Relaxed structures from a DFT study of these cases:
- an Al vacancy with added 2 H near the interface of amorphous Al2O3 on amorphous InGaZnO4
- an Al vacancy near the interface of amorphous Al2O3 on amorphous InGaZnO4

They can include metastable forms and reference structures, such as a clean host or a free molecule. Learned potentials proposed many of the starting structures, and made any amorphous part.

A periodic cell (Al51Ga20H2In20O158Zn20, charge -1), relaxed in r2SCAN:
271
Lattice="11 0 0 0 11 0 0 0 25.6374" pbc="T T T"
O 7.587 9.476 0.231
Ga 8.316 3.756 0.319
O 0.281 9.922 0.273
In 2.585 3.956 0.494
Zn 6.931 0.237 0.676
Zn 3.557 0.54 0.693
O 5.75 7.195 0.698
Ga 5.713 5.304 1.084
O 8.991 5.328 1.102
In 10.965 6.142 1.136
In 3.607 7.517 1.08
O 1.406 7.719 1.138
In 9.422 9.085 1.057
O 5.863 3.223 1.191
O 3.857 5.392 1.325
O 3.092 2.205 1.643
O 9.089 2.664 1.621
Zn 10.991 2.904 1.63
O 3.365 9.807 1.603
O 0.412 0.984 1.759
Zn 1.489 9.636 1.852
O 0.945 4.478 2.166
O 5.839 0.278 2.355
O 9.668 7.534 2.528
O 8.827 10.575 2.514
Ga 5.83 2.104 2.583
O 6.419 5.542 2.877
Zn 8.472 5.806 2.959
Ga 10.399 0.301 3.122
O 4.337 7.698 3.09
Ga 2.861 2.015 3.437
Zn 8.879 2.852 3.526
O 0.429 9.721 3.503
In 4.309 9.879 3.492
O 1.092 6.71 3.702
O 7.181 2.074 3.845
O 4.616 2.67 3.894
Zn 5.01 4.685 3.973
Ga 1.351 4.866 3.96
Ga 10.766 7.964 3.958
O 2.925 0.352 4.162
In 7.435 10.915 4.185
O 1.638 2.997 4.345
O 9.376 4.535 4.257
Zn 2.915 7.102 4.266
In 6.071 7.323 4.299
O 10.116 1.448 4.535
O 6.066 9.391 4.468
O 3.222 5.167 4.555
O 7.962 6.895 5.007
Zn 1.623 10.163 5.043
O 2.988 8.822 5.112
Ga 5.729 2.412 5.51
O 6.181 4.222 5.542
Zn 0.124 2.933 5.642
O 8.799 10.089 5.579
O 10.683 8.107 5.752
O 0.858 4.897 5.885
O 6.615 0.898 5.975
In 8.303 4.986 5.96
O 5.05 6.798 6.098
In 2.797 4.041 6.369
In 9.822 0.53 6.632
O 4.142 2.33 6.575
In 8.731 8.234 6.639
Zn 0.318 6.53 6.733
O 0.872 10.719 6.742
In 3.891 8.284 6.925
Zn 2.74 0.903 7.076
O 9.725 2.644 7.051
O 1.502 2.528 7.16
Zn 5.653 5.363 7.341
O 4.142 10.382 7.302
O 9.437 6.26 7.367
O 1.761 7.668 7.603
O 7.02 8.775 7.737
In 6.382 10.806 7.685
O 7.451 4.425 7.79
Ga 0.813 9.271 7.929
O 3.98 4.499 8.054
O 8.445 0.407 8.27
In 8.072 2.556 8.523
Ga 4.386 2.685 8.54
O 6.061 1.902 8.641
O 10.115 8.938 8.576
In 0.228 3.056 8.761
Zn 8.546 5.537 9.007
O 4.183 8.291 9.02
O 3.314 1.154 9.076
O 5.918 6.072 9.22
Ga 3.871 10.184 9.222
O 10.984 1.054 9.307
O 1.947 9.745 9.383
Zn 2.238 7.58 9.572
In 6.318 8.12 9.587
O 9.447 3.843 9.676
O 5.693 10.402 9.746
O 1.61 3.915 10.048
Zn 1.653 0.558 10.06
In 9.415 0.069 10.21
Ga 4.631 5.265 10.226
O 8.309 7.032 10.228
Ga 9.958 7.907 10.189
O 4.5 3.396 10.381
O 0.463 6.9 10.368
Zn 6.067 1.252 10.528
O 8.015 1.635 10.61
O 3.161 6.371 10.743
Ga 2.865 3.066 11.189
O 9.739 9.341 11.336
In 1.154 5.341 11.604
O 2.245 1.425 11.656
In 9.032 3.051 11.712
O 5.995 8.323 11.692
O 3.506 9.344 11.771
Zn 7.28 6.315 11.909
Ga 4.305 7.458 11.906
O 5.34 5.791 11.959
O 10.304 0.673 12.237
O 5.29 1.007 12.227
Zn 5.294 10.091 12.337
O 10.953 3.372 12.351
O 2.7 4.214 12.614
O 8.113 4.676 12.558
Ga 0.86 1.502 12.824
Ga 10.562 9.903 12.98
Ga 2.424 9.089 13.249
O 0.64 8.336 13.338
Zn 4.32 4.836 13.448
O 8.086 7.418 13.4
O 0.253 5.608 13.521
O 3.381 7.374 13.473
Ga 5.934 1.882 13.659
O 7.826 2.121 13.67
O 1.335 10.724 13.706
O 5.794 3.672 13.865
H 8.447 6.761 14.018
Al 10.973 3.949 14.134
Al 7.624 4.018 14.151
O 6.279 10.119 14.162
O 0.656 2.269 14.437
Ga 7.005 8.471 14.418
Al 0.532 7.004 14.508
O 9.521 10.171 14.486
O 9.363 3.662 14.898
In 9.276 1.283 15.002
O 3.017 9.268 15.065
O 4.048 5.668 15.339
Al 3.591 7.508 15.311
O 5.317 1.435 15.394
O 7.267 5.22 15.377
O 5.65 7.569 15.385
Al 1.786 10.458 15.497
O 1.886 6.734 15.55
O 10.141 7.355 15.592
O 3.012 3.36 15.807
Al 6.175 10.931 15.775
O 0.646 4.261 15.903
Al 9.697 9.098 15.918
Al 2.388 5.038 16.03
Al 5.696 5.741 15.991
Al 1.366 2.49 16.122
O 7.964 8.687 16.086
H 9.717 6.647 16.154
O 7.797 0.445 16.299
O 2.174 0.938 16.27
O 0.355 9.72 16.324
Al 4.573 2.778 16.438
O 10.525 1.938 16.661
Al 9.807 3.69 16.751
O 5.598 4.139 16.938
O 5.484 9.742 16.879
Al 6.548 8.226 17.045
O 8.079 2.945 17.238
O 9.117 5.257 17.315
O 3.782 7.666 17.266
Al 7.365 4.599 17.372
O 6.556 6.459 17.495
O 2.323 5.25 17.803
O 2.657 10.147 17.771
Al 7.855 1.315 17.851
O 4.248 1.861 17.907
Al 4.108 9.288 17.861
O 1.573 2.586 18.049
Al 0.887 9.608 18.046
Al 2.597 1.013 18.14
Al 2.615 6.878 18.358
O 10.432 3.6 18.549
O 1.23 7.935 18.496
Al 10.876 1.829 18.636
O 10.118 9.173 18.609
O 6.466 0.594 18.675
O 0.81 0.224 18.823
O 9.27 0.937 18.834
Al 1.178 4.275 18.803
O 6.842 8.55 18.779
Al 9.418 5.067 19.211
Al 7.22 6.777 19.196
O 7.441 4.808 19.265
O 0.226 5.754 19.432
O 8.958 6.865 19.424
Al 10.633 7.527 19.368
Al 5.076 1.544 19.477
O 4.55 9.336 19.636
Al 9.442 10.402 19.693
Al 6.375 10.008 19.808
O 3.285 0.901 19.913
O 3.449 6.734 19.908
O 0.481 1.945 20.435
O 2.066 4.12 20.369
O 5.956 6.425 20.41
O 5.971 2.814 20.473
O 7.963 10.266 20.565
Al 0.981 0.225 20.71
Al 6.194 4.639 20.744
Al 4.836 7.778 20.748
O 5.521 0.371 20.891
O 9.639 4.634 20.937
O 2.062 9.764 20.866
Al 3.748 10.491 20.951
Al 2.97 5.48 21.064
O 0.01 7.677 21.088
O 10.425 10.459 21.111
Al 1.356 2.958 21.514
O 6.179 8.814 21.492
Al 10.975 5.824 21.575
O 4.405 4.625 21.689
Al 6.588 1.664 21.83
Al 1.627 8.195 21.797
O 1.743 6.29 22.034
O 3.596 8.19 22.023
Al 7.585 9.632 22.163
O 8.252 2.327 22.281
O 7.172 4.841 22.318
Al 8.856 4.182 22.415
O 1.017 0.515 22.536
O 2.741 2.45 22.56
O 0.426 3.933 22.6
O 3.862 10.898 22.783
Al 4.175 3.398 22.938
Al 10.614 10.275 22.879
O 6.972 0.107 23.034
O 9.806 5.947 23.015
O 9.064 9.1 23.007
O 5.618 2.396 23.154
Al 2.485 0.848 23.334
O 0.793 8.92 23.314
Al 4.156 7.918 23.649
Al 6.592 5.757 23.716
O 5.043 6.456 23.701
Al 9.313 7.458 23.723
Al 5.347 10.825 23.758
Al 8.709 1.724 23.89
O 10.011 0.542 24.212
O 9.321 3.551 24.223
O 7.612 7.159 24.19
Al 0.122 3.948 24.291
O 5.369 9.124 24.281
O 4.09 3.504 24.71
O 2.839 8.055 24.78
O 2.149 0.525 24.992
Al 5.726 2.646 25.037
Al 1.056 8.413 25.027
O 6.717 4.61 25.116
O 5.196 0.812 25.245
O 7.511 1.947 25.202
O 1.02 5.154 25.193
O 10.286 7.663 25.214
Al 6.581 8.206 25.201
O 0.595 2.592 25.343
Al 0.447 0.757 25.522

A periodic cell (Al51Ga20H2In20O158Zn20, charge -1), relaxed in r2SCAN:
271
Lattice="11 0 0 0 11 0 0 0 25.6374" pbc="T T T"
O 7.57 9.473 0.212
O 0.277 9.914 0.244
Ga 8.304 3.753 0.303
In 2.572 3.941 0.484
Zn 6.928 0.24 0.666
Zn 3.543 0.54 0.668
O 5.723 7.193 0.687
In 9.408 9.089 1.039
Ga 5.691 5.298 1.064
O 8.967 5.327 1.102
In 3.58 7.511 1.069
O 1.388 7.718 1.133
O 5.831 3.221 1.166
In 10.948 6.139 1.164
O 3.836 5.385 1.3
O 3.068 2.195 1.643
O 9.081 2.662 1.601
Zn 10.986 2.887 1.628
O 3.341 9.814 1.59
O 0.397 0.965 1.737
Zn 1.464 9.643 1.842
O 0.926 4.462 2.181
O 5.82 0.283 2.345
O 9.642 7.546 2.521
O 8.796 10.596 2.459
Ga 5.798 2.115 2.568
O 6.379 5.533 2.86
Zn 8.438 5.816 2.959
Ga 10.367 0.298 3.095
O 4.278 7.691 3.081
Ga 2.828 2.014 3.441
Zn 8.86 2.872 3.503
O 0.402 9.727 3.5
In 4.253 9.872 3.491
O 1.04 6.701 3.696
O 7.163 2.091 3.811
O 4.586 2.668 3.886
Zn 4.972 4.683 3.968
Ga 1.313 4.857 3.979
Ga 10.734 7.976 3.955
In 7.368 10.917 4.111
O 2.879 0.348 4.16
O 9.364 4.544 4.252
Zn 2.862 7.097 4.263
In 6.016 7.309 4.273
O 1.614 2.993 4.372
O 6.019 9.377 4.439
O 10.102 1.462 4.497
O 3.187 5.168 4.56
O 7.922 6.874 4.951
O 2.93 8.818 5.109
Zn 1.578 10.177 5.072
Ga 5.695 2.423 5.506
O 6.159 4.228 5.527
O 8.757 10.071 5.463
Zn 0.126 2.944 5.691
O 10.637 8.119 5.75
O 6.569 0.889 5.919
O 0.84 4.915 5.91
In 8.289 4.982 5.956
O 5.023 6.808 6.09
In 2.78 4.055 6.4
In 9.754 0.539 6.501
In 8.652 8.224 6.541
O 4.128 2.34 6.588
Zn 0.274 6.551 6.754
O 0.797 10.733 6.764
In 3.851 8.291 6.915
Zn 2.729 0.928 7.113
O 9.728 2.627 7.056
O 1.489 2.536 7.211
Zn 5.646 5.374 7.338
O 4.099 10.395 7.285
O 9.381 6.31 7.364
O 1.698 7.702 7.631
In 6.341 10.818 7.637
O 7.013 8.791 7.695
O 7.449 4.428 7.775
Ga 0.786 9.313 7.988
O 3.988 4.51 8.051
O 8.425 0.416 8.156
In 8.076 2.566 8.53
O 6.072 1.907 8.647
Ga 4.396 2.702 8.568
O 10.11 9.072 8.742
In 0.213 3.056 8.83
Zn 8.505 5.576 9.036
O 4.187 8.298 8.988
O 3.326 1.16 9.099
O 5.961 6.071 9.21
Ga 3.884 10.188 9.222
O 1.966 9.766 9.401
O 10.971 1.128 9.58
Zn 2.256 7.581 9.586
In 6.335 8.125 9.561
O 9.404 3.856 9.681
O 5.72 10.395 9.683
In 9.373 10.93 10.012
Zn 1.691 0.542 10.129
O 1.603 3.97 10.054
Ga 4.679 5.282 10.261
O 8.348 7.091 10.269
Ga 9.991 7.955 10.334
O 4.494 3.415 10.387
O 0.489 6.942 10.421
Zn 6.111 1.193 10.531
O 8.077 1.537 10.584
O 3.216 6.404 10.74
Ga 2.844 3.102 11.194
O 9.859 9.471 11.433
O 6.051 8.337 11.641
O 2.214 1.466 11.697
In 9.021 2.999 11.738
In 1.153 5.377 11.663
O 3.557 9.354 11.798
Ga 4.364 7.479 11.915
O 5.389 5.816 11.965
Zn 7.31 6.389 12.014
O 5.296 0.964 12.211
O 10.935 3.401 12.35
Zn 5.361 10.045 12.432
O 8.117 4.68 12.54
O 2.724 4.272 12.589
O 10.152 0.789 12.852
Ga 0.863 1.541 12.909
Ga 10.616 9.89 13.151
Ga 2.465 9.04 13.269
O 8.204 7.467 13.446
O 0.697 8.322 13.383
Zn 4.31 4.905 13.455
O 3.442 7.358 13.478
Ga 5.876 1.919 13.624
O 7.757 2.155 13.629
O 0.307 5.643 13.594
O 1.363 10.732 13.729
O 5.759 3.704 13.844
Al 0.01 3.988 14.148
Al 7.614 4.006 14.119
H 8.635 6.868 14.081
O 6.426 10.16 14.164
O 0.956 2.488 14.406
Ga 7.726 8.915 14.451
O 9.431 9.889 14.603
Al 0.509 7.037 14.652
In 9.259 1.22 14.861
O 9.399 3.599 14.861
O 3.111 9.293 15.054
O 4.071 5.649 15.333
Al 3.708 7.52 15.32
O 5.268 1.448 15.357
O 7.29 5.14 15.405
O 5.642 7.552 15.448
Al 1.88 10.476 15.493
O 1.958 6.774 15.594
O 10.184 7.313 15.728
Al 6.147 10.965 15.756
O 3.026 3.399 15.861
O 0.622 4.281 16.03
Al 5.728 5.768 15.952
Al 1.418 2.514 16.124
Al 2.426 5.077 16.053
O 7.776 0.507 16.224
O 2.234 0.961 16.276
O 8.026 8.714 16.281
Al 9.83 8.924 16.285
O 0.474 9.739 16.319
Al 4.576 2.794 16.428
O 10.559 1.872 16.567
Al 9.843 3.593 16.695
H 9.376 6.022 16.714
O 5.488 9.786 16.864
O 5.59 4.136 16.951
Al 6.493 8.189 16.956
O 8.112 2.955 17.238
O 9.127 5.221 17.243
Al 7.314 4.561 17.349
O 3.829 7.687 17.318
O 6.627 6.405 17.486
Al 7.878 1.309 17.798
O 2.433 5.244 17.83
O 2.729 10.193 17.795
O 4.282 1.878 17.906
Al 4.16 9.303 17.877
Al 1.005 9.624 18.02
Al 2.649 1.04 18.133
O 1.563 2.572 18.064
Al 2.656 6.887 18.362
O 10.102 9.123 18.4
O 10.37 3.539 18.529
Al 10.882 1.797 18.62
O 1.303 7.987 18.56
O 6.499 0.599 18.656
Al 1.155 4.298 18.692
O 6.755 8.52 18.742
O 0.807 0.193 18.833
O 9.287 0.881 18.773
O 0.158 5.757 19.056
Al 9.442 5.059 19.229
Al 7.221 6.789 19.16
O 7.513 4.778 19.257
Al 10.671 7.465 19.284
O 8.958 6.873 19.384
Al 5.111 1.546 19.46
Al 9.464 10.333 19.598
O 4.559 9.355 19.659
Al 6.388 10.001 19.761
O 3.317 0.924 19.912
O 3.444 6.746 19.943
O 0.452 1.916 20.445
O 1.939 4.201 20.351
O 5.963 6.4 20.378
O 5.996 2.818 20.454
O 7.994 10.191 20.501
Al 0.97 0.198 20.699
Al 6.217 4.632 20.713
Al 4.853 7.774 20.741
O 5.564 0.372 20.876
O 2.08 9.768 20.865
Al 3.762 10.501 20.937
O 9.749 4.698 20.958
O 0.082 7.547 21.02
O 10.441 10.349 21.041
Al 2.962 5.472 21.061
Al 1.313 2.984 21.48
O 6.193 8.788 21.499
O 4.388 4.589 21.655
Al 6.596 1.669 21.806
Al 0.032 5.806 21.762
Al 1.666 8.178 21.769
O 3.608 8.203 22.018
O 1.796 6.276 22.121
Al 7.596 9.622 22.122
O 8.265 2.334 22.252
O 7.196 4.847 22.291
Al 8.872 4.177 22.396
O 0.984 0.466 22.525
O 2.7 2.441 22.515
O 0.438 3.959 22.63
Al 10.604 10.231 22.841
O 3.868 10.919 22.761
Al 4.149 3.37 22.907
O 6.998 0.106 23.013
O 9.062 9.08 22.984
O 5.612 2.39 23.129
O 9.804 5.941 23.091
Al 2.461 0.837 23.298
O 0.772 8.867 23.281
Al 4.148 7.907 23.641
Al 6.585 5.749 23.693
O 5.034 6.442 23.675
Al 5.355 10.823 23.734
Al 9.286 7.462 23.753
Al 8.689 1.7 23.867
O 9.993 0.522 24.186
O 9.311 3.536 24.209
O 7.589 7.155 24.19
Al 0.1 3.938 24.317
O 5.353 9.125 24.268
O 4.062 3.476 24.681
O 2.827 8.048 24.77
O 2.139 0.527 24.962
Al 5.711 2.64 25.015
Al 1.043 8.399 25.012
O 6.702 4.603 25.094
O 5.192 0.805 25.226
O 7.498 1.946 25.184
O 0.994 5.147 25.216
O 10.267 7.665 25.227
Al 6.557 8.206 25.194
O 0.583 2.577 25.339
Al 0.433 0.742 25.494

A periodic cell (Al51Ga20H2In20O158Zn20, charge -1), relaxed in r2SCAN:
271
Lattice="11 0 0 0 11 0 0 0 25.6374" pbc="T T T"
O 7.566 9.48 0.215
O 0.27 9.914 0.241
Ga 8.304 3.76 0.308
In 2.563 3.943 0.495
Zn 6.932 0.251 0.666
Zn 3.539 0.541 0.672
O 5.717 7.199 0.698
In 9.403 9.086 1.039
Ga 5.684 5.302 1.076
O 8.965 5.33 1.112
In 3.573 7.512 1.076
O 1.381 7.72 1.137
O 5.817 3.221 1.175
In 10.946 6.138 1.169
O 3.829 5.388 1.306
O 3.064 2.193 1.648
O 9.079 2.663 1.604
Zn 10.983 2.885 1.632
O 3.337 9.815 1.595
O 0.397 0.962 1.736
Zn 1.459 9.646 1.84
O 0.927 4.46 2.18
O 5.822 0.279 2.347
O 9.639 7.548 2.525
O 8.793 10.597 2.452
Ga 5.795 2.111 2.571
O 6.377 5.532 2.868
Zn 8.44 5.815 2.97
Ga 10.365 0.293 3.09
O 4.275 7.688 3.086
Ga 2.829 2.008 3.445
Zn 8.858 2.868 3.506
O 0.401 9.725 3.501
In 4.25 9.866 3.496
O 1.035 6.694 3.698
O 7.161 2.088 3.814
O 4.586 2.663 3.892
Zn 4.976 4.676 3.979
Ga 1.313 4.852 3.981
Ga 10.733 7.975 3.958
In 7.366 10.908 4.104
O 2.881 0.344 4.17
O 9.37 4.537 4.256
Zn 2.858 7.09 4.261
In 6.014 7.303 4.278
O 1.611 2.987 4.367
O 6.017 9.369 4.442
O 10.1 1.455 4.49
O 3.188 5.162 4.561
O 7.922 6.861 4.955
O 2.925 8.808 5.113
Zn 1.577 10.17 5.074
O 8.759 10.05 5.446
Ga 5.706 2.413 5.505
O 6.167 4.219 5.535
Zn 0.129 2.934 5.684
O 10.64 8.109 5.755
O 6.572 0.873 5.913
O 0.847 4.905 5.914
In 8.295 4.968 5.963
O 5.027 6.797 6.096
In 2.788 4.048 6.4
In 9.754 0.523 6.481
In 8.653 8.21 6.54
O 4.138 2.333 6.586
Zn 0.278 6.54 6.756
O 0.791 10.718 6.763
In 3.847 8.275 6.916
O 9.733 2.608 7.042
Zn 2.743 0.916 7.105
O 1.501 2.518 7.196
Zn 5.658 5.364 7.345
O 4.101 10.382 7.28
O 9.389 6.297 7.367
O 1.698 7.687 7.638
In 6.346 10.805 7.633
O 7.022 8.778 7.702
O 7.462 4.413 7.786
Ga 0.787 9.302 7.988
O 8.437 0.392 8.138
O 3.995 4.501 8.051
In 8.094 2.543 8.525
O 6.083 1.895 8.633
Ga 4.407 2.692 8.564
In 0.236 3.028 8.816
O 10.117 9.047 8.756
Zn 8.541 5.539 9.042
O 4.188 8.287 8.986
O 3.333 1.152 9.095
O 5.969 6.065 9.215
Ga 3.882 10.177 9.215
O 1.966 9.758 9.397
O 10.984 1.108 9.582
Zn 2.254 7.567 9.594
In 6.333 8.116 9.565
O 9.441 3.814 9.67
O 5.717 10.386 9.678
O 1.627 3.94 10.049
In 9.391 10.892 9.993
Zn 1.706 0.534 10.142
Ga 4.688 5.273 10.263
O 8.358 7.062 10.27
O 4.519 3.406 10.384
O 0.495 6.915 10.441
Ga 10 7.932 10.351
Zn 6.121 1.189 10.514
O 8.085 1.483 10.559
O 3.226 6.392 10.738
Ga 2.876 3.098 11.199
O 9.861 9.448 11.441
O 6.017 8.35 11.64
O 2.246 1.465 11.702
In 9.09 2.874 11.732
In 1.121 5.317 11.659
O 3.521 9.356 11.774
Zn 7.35 6.298 11.949
Ga 4.352 7.468 11.905
O 5.397 5.807 11.97
O 5.292 0.975 12.189
O 10.966 3.435 12.359
O 8.094 4.546 12.41
Zn 5.325 10.064 12.382
O 2.744 4.274 12.594
O 10.173 0.835 12.758
Ga 0.894 1.543 12.91
Ga 10.584 9.925 13.153
Ga 2.458 9.07 13.264
O 0.684 8.347 13.416
Zn 4.345 4.886 13.461
O 8.097 7.304 13.506
O 3.453 7.388 13.485
Ga 5.901 1.873 13.624
O 7.774 2.111 13.64
O 0.287 5.646 13.603
O 1.371 10.747 13.723
O 5.76 3.652 13.884
Al 7.618 3.996 14.042
Al 10.992 3.993 14.179
H 7.987 6.522 14.167
O 6.353 10.114 14.152
O 0.914 2.472 14.423
Ga 7.186 8.523 14.481
Al 0.554 7.034 14.611
O 9.514 10.018 14.644
In 9.273 1.199 14.884
O 9.364 3.619 14.877
O 7.305 5.419 15.012
O 3.111 9.307 15.056
Al 3.69 7.54 15.321
O 5.289 1.406 15.354
O 4.136 5.705 15.352
O 5.714 7.627 15.41
Al 1.879 10.494 15.494
O 1.971 6.774 15.585
Al 6.178 10.929 15.747
O 3.069 3.414 15.832
O 10.244 7.349 15.798
Al 5.835 5.768 15.897
O 0.655 4.308 16.012
Al 2.467 5.082 16.048
Al 1.419 2.543 16.128
H 9.722 6.614 16.209
O 8.006 8.66 16.206
Al 9.764 9.067 16.191
O 7.79 0.454 16.257
O 2.238 0.987 16.263
O 0.487 9.721 16.315
Al 4.635 2.796 16.373
O 10.545 1.911 16.591
Al 9.765 3.63 16.74
O 5.744 4.129 16.794
O 5.519 9.771 16.892
Al 6.531 8.203 17.05
O 8.065 2.893 17.31
O 9.015 5.178 17.296
O 3.847 7.705 17.296
O 6.598 6.405 17.486
Al 7.334 4.507 17.556
Al 7.873 1.25 17.828
O 2.469 5.253 17.822
O 2.739 10.22 17.774
O 4.322 1.94 17.89
Al 4.161 9.322 17.88
Al 1.003 9.641 18.014
Al 2.678 1.073 18.111
O 1.59 2.59 18.052
Al 2.665 6.902 18.354
O 10.098 9.141 18.404
O 10.405 3.543 18.546
Al 10.887 1.802 18.608
O 1.321 8.011 18.55
O 6.487 0.569 18.686
Al 1.163 4.314 18.675
O 0.819 0.205 18.83
O 9.296 0.868 18.792
O 6.789 8.52 18.795
O 0.174 5.791 18.993
Al 9.469 5.09 19.159
Al 7.221 6.776 19.204
Al 10.669 7.487 19.262
O 7.443 4.797 19.354
O 8.957 6.883 19.403
Al 5.118 1.559 19.461
Al 9.463 10.326 19.62
O 4.559 9.361 19.663
Al 6.385 10.005 19.81
O 3.349 0.941 19.879
O 3.437 6.763 19.943
O 1.925 4.224 20.348
O 0.463 1.919 20.441
O 5.945 6.429 20.42
O 5.977 2.83 20.472
O 7.996 10.21 20.534
Al 0.963 0.205 20.7
Al 6.173 4.651 20.776
Al 4.838 7.795 20.759
O 5.558 0.386 20.9
O 9.753 4.73 20.92
O 2.093 9.793 20.869
Al 3.768 10.535 20.936
O 0.095 7.562 20.997
Al 2.948 5.491 21.063
O 10.448 10.343 21.052
Al 1.299 3.003 21.474
O 6.178 8.823 21.515
O 4.374 4.605 21.667
Al 0.018 5.832 21.743
Al 6.59 1.686 21.82
Al 1.664 8.194 21.769
O 3.595 8.202 22.033
O 1.781 6.283 22.126
Al 7.591 9.64 22.15
O 8.264 2.349 22.251
O 7.193 4.856 22.315
Al 8.885 4.2 22.371
O 0.976 0.475 22.531
O 2.686 2.457 22.513
O 0.402 3.956 22.625
O 3.86 10.936 22.766
Al 4.136 3.38 22.919
Al 10.602 10.24 22.851
O 6.992 0.123 23.034
O 9.059 9.09 23
O 5.606 2.411 23.139
O 9.789 5.958 23.07
Al 2.451 0.851 23.302
O 0.768 8.871 23.282
Al 6.587 5.756 23.717
O 5.034 6.447 23.686
Al 4.142 7.908 23.653
Al 5.345 10.831 23.741
Al 9.279 7.469 23.757
Al 8.686 1.721 23.87
O 9.986 0.535 24.191
O 9.305 3.551 24.216
O 7.585 7.166 24.204
Al 0.095 3.938 24.319
O 5.344 9.131 24.276
O 4.05 3.481 24.691
O 2.82 8.049 24.778
O 2.135 0.531 24.966
Al 5.703 2.647 25.025
Al 1.037 8.398 25.013
O 6.696 4.612 25.115
O 5.186 0.813 25.233
O 7.493 1.958 25.189
O 0.987 5.15 25.214
O 10.265 7.662 25.227
Al 6.548 8.214 25.205
O 0.581 2.58 25.342
Al 0.427 0.746 25.495
